amorphous In-Ga-Zn oxide (In:Ga:Zn = 1:2:1), In atom (bonded to 5 O at 2.03 to 2.24 Å), defect-free, quenched sample 3 by r2SCAN (remark: such values missed their lab check, which had only other elements; a learned potential made the glass) => QCC C_Q for In-115 191 MHz, quadrupolar asymmetry parameter ηQ 0.29
gas-phase reaction Co(CO)2(NO)(CNMe) → Co(CO)(NO)(CNMe) + CO, CNMe: methyl isocyanide by a collision-limit estimate on ωB97M(2)//PBE0-D3(BJ) (remark: not checked against measurements; the functionals disagree widely; far from the other functionals) => log10 of the upper-bound first-order rate constant (s⁻¹) in the high-pressure limit at 200 °C -9.6, log10 of the upper-bound first-order rate constant (s⁻¹) in the high-pressure limit at 300 °C -4.7, log10 of the upper-bound first-order rate constant (s⁻¹) in the high-pressure limit at 400 °C -1.2
V_O + N near the interface of a-Al2O3 on a-InGaZnO4, distance from interface 2 into the amorphous InGaZnO4: 0.7 Å by r2SCAN (remark: one site in one model; one charge is only metastable; the glass itself may hold the carrier; includes a wider rearrangement of the stack; an unsure charge correction; the same calculation in HSE06 missed its lab check) => (+2/+1) charge transition level above the a-InGaZnO4 VBM -0.27 eV
tetragonal (P42/nmc) HfO2 with Al on 12.5% of the cation sites and Ta on 12.5% of the cation sites, stress-free, one quasi-random Hf24Al4Ta4O64 cell by HSE06 on r2SCAN+rVV10 geometries (remark: the same calculation in r2SCAN+rVV10 missed its lab check; the tetragonal cell is distorted, and is tetragonal only on average) => relative energy with respect to the ferroelectric Pca2_1 phase -1.9 meV per formula unit
gas-phase reaction CdMe2 + H2O → CdMe(OH) + CH4 by PBE0-D3(BJ) (remark: not checked against measurements; the barrier from the reactants' complex may be much higher) => one-step barrier height in enthalpy at 298 K with respect to the free reactants 79.5 kJ/mol, entropy of the transition state relative to the separated reactants at 298 K and 1 bar, single step -112 J/(mol K)
bare CoSi2(111), ending in a Si-Co-Si trilayer, Si atom (bonded to H and 3 N) of intact adsorbed SiH(NMe2)3, coverage 0.91 per nm² by r2SCAN+rVV10 (remark: at best metastable, as a reacted form is lower) => Si–H bond length 1.46 angstrom, shortest Si–N bond 1.71 angstrom, maximum Si–N bond length 1.81 angstrom, height above the topmost non-hydrogen atom of the adsorbate-free surface 2.7 angstrom
bimolecular gas-phase insertion step SiH2 + AlH(CH3)2 → AlH(SiH2CH3)(CH3) by ωB97X-D3(BJ) => ΔSr(T = 298 K, P = 1 bar) -153.1 J/(mol K), ΔZPE of reaction 18.7 kJ/mol
N DB with two Si back bonds near the Si3N4/GaN interfaces on the polar faces, 2.7 Å into the amorphous Si3N4 from interface 1, the Ga face, (0001), of GaN against Si3N4, total charge 0, reaction: N• + H2 → N-H + H by HSE06 (remark: one path at one site in one model; the bonds that change differ from those named; the released atom ends up bonded, not free; not checked against measurements) => barrier for the forward reaction 0.43 eV, back-reaction barrier, Eb,rev 2.04 eV, ΔE = E_final − E_initial -1.61 eV
rearranged model of amorphous Al2O3 with OH termination in which bromine replaces 0.9 OH groups per square nanometer, reaction OH(surface) + 1/2 Br2(g) → Br(surface) + 1/2 O2(g) + 1/2 H2(g), surface unit cell of 1.11 nm² by rev-vdW-DF2//r2SCAN+rVV10 (remark: not checked against measurements; one patch of a glass that a learned potential made) => average ΔE of reaction over the coverage range from zero to the present coverage 1.67 eV
a-InGaZnO4 obtained at a quenching rate of 3 K ps⁻¹, O atom (bonded to 2 Ga and 2 Zn; 3.24 Å from the defect) at an O vacancy (charge 0; the missing O was bonded to 2 Ga and 1 Zn; nearest metals Zn at 1.4 Å, Ga at 1.6 Å, Ga at 2.6 Å, Ga at 3.2 Å and Zn at 3.5 Å) by r2SCAN (remark: such values missed their lab check; a learned potential made the glass) => ¹⁷O NMR quadrupolar coupling parameter C_Q -2.60 MHz, quadrupolar asymmetry parameter ηQ 0.68
bare monoclinic HfO2(-111), ordered monolayer of the amine C4H11N (R-NH2 → RNH2*, R = butyl) by r2SCAN+rVV10 on rev-vdW-DF2 geometries (remark: not checked against measurements; a small difference, which magnifies errors) => ΔE per added molecule (2.29 → 4.58 molecules/nm², ΔE < 0 favorable) -1.1 eV
aqueous equilibrium [Sn(H2O)6]⁴⁺ ⇌ [Sn(OH)(H2O)5]³⁺ + H⁺ by r2SCAN-D4/SMD//B3LYP-D4 with 12 explicit outer waters (remark: the same calculation in ωB97M-V/SMD missed its lab check; the method's mean absolute error on like measurements is 2.6 log units) => pK_a at 25 °C -7.2